Calculations on ordered Sc0.75Al0.25N (space group R-3m) (-1% biaxial strain parallel to (0001)) with GGA-PBEsol yield a strain component in the direction normal to (0001) of 0.417 %.
With PET-OMAD-S (machine-learned potential), we obtain for barium strontium arsenide (Ba2SrAs2) (space group P-3m1) a V/N of 35 Å3/atom.
With r2SCAN meta-GGA, we obtain for CmCo2 (space group Fd-3m) (remark: not the ground state) a net magnetization of 3.0 μB/atom.
With optB86b-vdW, we obtain for TiW2Si2C5 (space group R3m) (ε_[0001] = +2%, uniaxial) a calculated band-gap energy of 0.0 eV.
Calculations on TiCrSi3C5 (space group P3m1) (+1% biaxial strain parallel to (0001)) with r2SCAN meta-GGA yield a V/N of 11 Å3/atom.
With HSE06 hybrid DFT, we obtain for tetragonal Ni3Ta (+1.2% biaxial strain parallel to (100)) a DOS within ~0.2 eV of EF of 0.259 states/eV per atom, a mean carrier speed at the Fermi energy of 6.348 10⁵ m/s, a ΔE vs. the undeformed cell of 3.226 meV/atom and an average in-plane stress (tensile positive) of 3.436 GPa.
With HSE06 hybrid DFT, we obtain for potassium lithium zinc telluride (KLiZnTe2) (space group I-4m2) a calculated min. direct gap of 2.475 eV.
With MACE-MPA-0 (machine-learned potential), we obtain for niobium iron cobalt silicide (NbFeCoSi) (space group F-43m) a polycrystalline shear modulus in the Voigt-Reuss-Hill approximation of 73.41 GPa, a VRH Young's modulus of 202.9 GPa, an elastic stiffness constant C11 of 346.4 GPa, an elastic stiffness constant C12 of 256.6 GPa, an elastic stiffness constant C44 of 102.0 GPa and a ν_VRH of 0.382.
Calculations on AlGa5P4As2 (space group P3m1) (ε_[11-20] = -2%, uniaxial) with GFN1-xTB (tight binding) yield a ΔE vs. the undeformed cell of 2.070 meV/atom and an axial stress under uniaxial loading (tensile positive) of -1.455 GPa.
Calculations on LiHg2AlSe4 (space group I-4) (+3% biaxial strain in the (110) plane) with WC yield a calculated min. direct gap of 0.682 eV.
With r2SCAN meta-GGA, we obtain for YSbV2O8 (space group P2) a ΔEf of -2.6 eV per atom.
With HSE06 hybrid DFT, we obtain for Sc4SiSe3 (space group I4/mmm) (ε_[100] = -2%, uniaxial) a calculated band-gap energy of 0.0 eV.